Within vdW-DF2, La3BiSe2 (space group P-3m1) (at 1.5 GPa) is found to have an average volume per atom of 33.0 A^3/atom.

Within r²SCAN, IrCoAl2 (space group P4/mmm) is found to have an average volume per atom of 12.4 A^3/atom.

Within SOGGA, RhCo3Al4 (space group P4/mmm, tetragonal) (+2.25% uniaxial strain parallel to [001]) is found to have an average volume per atom of 11.8 A^3/atom.

HgMgSeTe (space group P3m1, trigonal) was studied in r²SCAN, where its average volume per atom equals 31.3 A^3/atom.

Within LDA, Hg3Zn5S7Se (space group P3m1, trigonal) is found to have an average volume per atom of 21.4 A^3/atom.

Hf2Nb2B3 (space group C2/m, monoclinic) was studied in PBEsol, where its average volume per atom equals 14.4 A^3/atom.

Ag4Al3GaTe8 (space group Cm, monoclinic) was studied in r²SCAN, where its average volume per atom equals 31.0 A^3/atom.

Within rSCAN, Mg2B3 (space group C2/m) (remark: doubtful: the cell's symmetry or starting geometry may have kept it from a lower structure) is found to have an average volume per atom of 13.4 A^3/atom.